Calculated properties

MoCl adsorbed on Mo(110) with an Cl precoverage of 7.1 nm⁻², slab area 1.12 × 10⁻¹⁴ cm² per cell by rev-vdW-DF2 → net Bader charge on the adsorbate -0.10 e, work function change on adsorption 0.55 eV, highest harmonic wavenumber of the adsorbate 378 cm-1
Ru(PhEt)(chd) adsorbed on Ru(0001) precovered with 5.0 O per nm², 1.59 nm² cell, PhEt: ethylbenzene, chd: 1,3-cyclohexadiene by rev-vdW-DF2 → net Bader charge on the adsorbate 0.15 e, work function change on adsorption -1.46 eV, highest harmonic wavenumber of the adsorbate 3085 cm-1
CH2CHC(O)CHCC on Rh(211) by rev-vdW-DF2 → net Bader charge on the adsorbate -0.95 e, work function change on adsorption (one adsorbate per 1.07 nm²) -0.49 eV, highest harmonic wavenumber of the adsorbate 3085 cm-1
Al(OMe)3 adsorbed on α-cristobalite SiO2(101) with 4.9 single silanols per nm², non-dissociative adsorption, θ = 0.61 nm⁻² by r2SCAN+rVV10 → net Bader charge on the adsorbate 0.08 e, vacuum level shift on adsorption 0.00 eV
Ti(NH3)Cl4 adsorbed on N/Ti-terminated TiN(100) by rev-vdW-DF2 → net Bader charge on the adsorbate -0.88 e, work function change on adsorption (one adsorbate per 1.07 nm²) 0.10 eV, highest harmonic wavenumber of the adsorbate 3472 cm-1
RuCp2 on bare Ir(111), non-dissociative adsorption, θ = 0.98 nm⁻² by r2SCAN+rVV10 (remark: partly dissociated, with a bond stretched by over 18%; at best metastable, as a reacted form is lower in r2SCAN+rVV10) → net Bader charge on the adsorbate -0.05 e, work function change on adsorption -1.77 eV